First-principles data

compound, system, theory, remark, result
amorphous Si3N4 with 4.3 NH2 and 4.3 NH per nm², "reaction [C4H7O2]* + Ru(tmm)(CO)3 → [C4H7O2]Ru(tmm)(CO)2* + CO (Ru(tmm)(CO)3 = tricarbonyl(trimethylenemethane)ruthenium) at a full inhibitor layer of butanoic acid (bound by nPrCOOH + NH2* → C4H7O2* + NH3; 4.3 per nm²), 1.16 nm² cell, gas at 10 Pa", transition-state theory on ωB97M-V//r²SCAN+rVV10, not checked against measurements; its edge-sharing tetrahedra may be unusually reactive; one patch of a glass that a learned potential made; the slab has a lower form; with estimated vibrations, Arrhenius parameter Ea for the rate constant from the adsorbed state at 250 °C 2.03 eV; decadic logarithm of the rate coefficient in s⁻¹ for reaction out of the adsorbed state at 250 °C -6.1; log10 of the reverse rate constant in s⁻¹ at 250 °C 11.5; decadic logarithm of the reaction probability per incident molecule at 250 °C -18.8
Pca2₁ Hf0.5Zr0.5O2 with 6.25% Ce on the cation sites, "(001) thin film, in-plane biaxial strain -3%, one Hf15Zr15Ce2O64 quasirandom supercell, homogeneous ferroelectric switching along the polar/spacer layer-exchange path", DFT-r2SCAN, the same calculation in r2SCAN+rVV10 missed its lab check; real films switch at far lower fields, "intrinsic Ec from the steepest slope of the path (forward) 13.2 MV/cm; intrinsic coercive field for backward switching, from the steepest slope of the energy path 13.1 MV/cm"
monoclinic HfO2, "C at the O position complexed with C at the O position, charge -1, spin 1/2, on the O site with 4 Hf at a mean 2.20 Å and the O site with 3 Hf at a mean 2.08 Å, about C1 symmetry, nucleus: Hf with 5 O at 2.03 to 2.21 Å and 2 C at 2.14 to 2.17 Å, 2.14 Å from the atom with the most spin", PBEsol on HSE06 geometries, "hardly checked against measurements for such a metal; the orbital term is left out, and may be large; the isotropic part lacks core polarization", ¹⁷⁷Hf isotropic hyperfine parameter a_iso -3.99 MHz; ¹⁷⁷Hf anisotropic hyperfine parameter b (A∥ = a + 2b) 1.22 MHz
amorphous Al2O3 with 7.2 F atoms/nm², "surface F atom (bonded to Al, and to Si of the adsorbate; 0.1 Å below the adsorbate-free surface's top heavy atom) beside reacted SiF4 (split into F3Si (on Al, F and O) and F (on Al)), areal coverage of 0.90 per square nanometer", r²SCAN on r²SCAN+rVV10 geometries, "one small patch, and a learned potential made the glass; the surface is metastable, as it has a lower form; other products may be lower", "ground-state q_Bader(F) -0.85 e; Bader atomic charge q(F) in the core-hole final state, hole charge counted -0.03 e"